Simulation summary

Q: What does PBEsol give for a neutral C monovacancy (next to 3 Si and 1 Ti) in trigonal TiSi$_2$NbC$_4$ [P3m1] (32-atom host supercell)?
A: The density of states within about 0.4 eV of the Fermi level is 0.341 states/eV per atom.

Task: estimate the optB86b-vdW result for a Pt-on-Pd substitution in hexagonal Ca$_2$PdCuP$_2$ [P$\bar{6}$m2] (1 out of 4) (remark: doubtful).
Answer: density of states within about 0.4 eV of the Fermi level 0.280 states/eV per atom

Task: estimate the PBEsol result for a neutral Sb-on-In antisite in InAlPSb [P3m1] (36-atom cell).
Answer: density of states within about 0.4 eV of the Fermi level 0.160 states/eV per atom

Task: estimate the BEEF-vdW result for a neutral Co monovacancy in orthorhombic W$_3$CoB$_3$ [Cmcm] (42-atom host supercell).
Answer: density of states within about 0.4 eV of the Fermi level 0.386 states/eV per atom